Calculated properties

| Formula | Symmetry | Method | Result |
|---|---|---|---|
| intermetallic Fe5Co4Ni | No. 123 | EAM (force field) | modulus of rigidity (Hill average) 62.70 GPa; Hill-averaged Young's modulus 168.0 GPa; single-crystal elastic constant C11 203.1 GPa; single-crystal elastic constant C12 160.1 GPa; single-crystal elastic constant C13 160.1 GPa; single-crystal elastic constant C33 202.9 GPa |
| CsRbO6Cl2 | No. 160 | PBE | modulus of rigidity (Hill average) 4.59 GPa; Hill-averaged Young's modulus 11.75 GPa; single-crystal elastic constant C11 27.54 GPa; single-crystal elastic constant C12 10.61 GPa; single-crystal elastic constant C13 8.90 GPa; single-crystal elastic constant C33 5.91 GPa |
| InGa2Sb3 (indium gallium antimonide) | No. 119 | PBEsol | modulus of rigidity (Hill average) 25.85 GPa; Hill-averaged Young's modulus 65.77 GPa; single-crystal elastic constant C11 86.06 GPa; single-crystal elastic constant C12 21.89 GPa; single-crystal elastic constant C13 36.11 GPa; single-crystal elastic constant C33 73.19 GPa |
| chalcopyrite ZnGeAs2 | No. 122 | PET-OMAD-S+D3(BJ) (machine-learned potential) | modulus of rigidity (Hill average) 37.39 GPa; Hill-averaged Young's modulus 95.26 GPa; single-crystal elastic constant C11 102.5 GPa; single-crystal elastic constant C12 54.70 GPa; single-crystal elastic constant C13 53.80 GPa; single-crystal elastic constant C33 102.4 GPa |
| CuInSTe | R3m | PET-OMAD-S (machine-learned potential) | modulus of rigidity (Hill average) 14.73 GPa; Hill-averaged Young's modulus 40.63 GPa; single-crystal elastic constant C11 80.18 GPa; single-crystal elastic constant C12 50.52 GPa; single-crystal elastic constant C13 39.74 GPa; single-crystal elastic constant C33 85.39 GPa |
| LiCo3Fe3Si4 (lithium cobalt iron silicide) | No. 160 | PET-OMat-S (machine-learned potential) | modulus of rigidity (Hill average) 82.66 GPa; Hill-averaged Young's modulus 214.6 GPa; single-crystal elastic constant C11 309.7 GPa; single-crystal elastic constant C12 137.7 GPa; single-crystal elastic constant C13 89.99 GPa; single-crystal elastic constant C33 339.7 GPa |
| Si7Ge2C2Sn3 | No. 8 | PET-MAD-S 1.6 (machine-learned potential) | modulus of rigidity (Hill average) 49.89 GPa; Hill-averaged Young's modulus 124.5 GPa; highest Gamma-point phonon wavenumber of the calculated cell 738.9 cm-1; Poisson's ratio (Hill) 0.247; longitudinal sound velocity vl (polycrystalline) 5.875 km s⁻¹; transverse sound velocity vt of the polycrystalline aggregate 3.404 km s⁻¹ |
| MoGeSi | No. 107 | MACE-MPA-0 (machine-learned potential) | modulus of rigidity (Hill average) 143.7 GPa; Hill-averaged Young's modulus 344.1 GPa; single-crystal elastic constant C11 381.8 GPa; single-crystal elastic constant C12 116.4 GPa; single-crystal elastic constant C13 84.61 GPa; single-crystal elastic constant C33 372.0 GPa |
| YScB4 (yttrium scandium boride) | No. 71 | MACE-MPA-0 (machine-learned potential) | modulus of rigidity (Hill average) 150.0 GPa; Hill-averaged Young's modulus 353.5 GPa; highest Gamma-point phonon wavenumber of the calculated cell 685.8 cm-1; alloy formation enthalpy from the P6/mmm parent compounds ScB2 and YB2 40.72 meV atom⁻¹; Poisson's ratio (Hill) 0.178; longitudinal sound velocity vl (polycrystalline) 9.238 km s⁻¹ |
| intermetallic Li3Sc | No. 221 | PET-OMat-S (machine-learned potential) | modulus of rigidity (Hill average) 7.05 GPa; Hill-averaged Young's modulus 18.98 GPa; Poisson's ratio (Hill) 0.346 |
| CuAu-ordered AlGaAs2 | - | PW91 | modulus of rigidity (Hill average) 40.21 GPa; Hill-averaged Young's modulus 100.2 GPa; alloy formation enthalpy from the F-43m parent compounds GaAs and AlAs 2.874 meV atom⁻¹; Poisson's ratio (Hill) 0.246; longitudinal sound velocity vl (polycrystalline) 5.257 km s⁻¹; transverse sound velocity vt of the polycrystalline aggregate 3.051 km s⁻¹ |
| Sn2SiGeO8 | No. 71 | MACE-MPA-0 (machine-learned potential) | modulus of rigidity (Hill average) 113.0 GPa; Hill-averaged Young's modulus 286.3 GPa; highest Gamma-point phonon wavenumber of the calculated cell 777.2 cm-1; alloy formation enthalpy from the Cmmm parent compounds SnSiO4 and SnGeO4 2.442 meV atom⁻¹ |
| LaNbN2Cl2 | No. 160 | PET-OMat-S+D3(BJ) (machine-learned potential) | modulus of rigidity (Hill average) 14.53 GPa; Hill-averaged Young's modulus 39.42 GPa; single-crystal elastic constant C11 99.47 GPa; single-crystal elastic constant C12 75.57 GPa; single-crystal elastic constant C13 21.42 GPa; single-crystal elastic constant C33 44.37 GPa |
| Al3In3Ga2P2As6 | Pm | PET-OMat-S (machine-learned potential) | modulus of rigidity (Hill average) 34.40 GPa; Hill-averaged Young's modulus 86.76 GPa; highest Gamma-point phonon wavenumber of the calculated cell 395.4 cm-1; alloy formation enthalpy from the Pm parent compounds In3GaPAs3 and Al3GaPAs3 8.885 meV atom⁻¹; Poisson's ratio (Hill) 0.261; Vickers hardness (empirical model) 5.194 GPa |
| Ti2ZrNbSi8 (titanium zirconium niobium silicide) | No. 8 | SevenNet-l3i5 (machine-learned potential) | modulus of rigidity (Hill average) 71.93 GPa; Hill-averaged Young's modulus 186.4 GPa; highest Gamma-point phonon wavenumber of the calculated cell 413.3 cm-1; alloy formation enthalpy from the Amm2 parent compounds TiNbSi4 and TiZrSi4 1.671 meV atom⁻¹; Poisson's ratio (Hill) 0.295; longitudinal sound velocity vl (polycrystalline) 7.329 km s⁻¹ |
| GeBiSbTe4 | No. 160 | LDA | modulus of rigidity (Hill average) 27.86 GPa; Hill-averaged Young's modulus 68.71 GPa; single-crystal elastic constant C11 87.33 GPa; single-crystal elastic constant C12 21.93 GPa; single-crystal elastic constant C13 29.14 GPa; single-crystal elastic constant C33 56.47 GPa |